First-principles data

BiFe2SnO6 (P1) / r2SCAN+U / electron density of states mass 0.74 m_e / effective density of conduction states at 300 K 1.6e+19 per cm³ / distance to the next conduction band of its spin 0.49 eV / distance to the conduction bottom of the other spin 1.03 eV / hole mass 12 m_e / hole density of states mass 8.2 m_e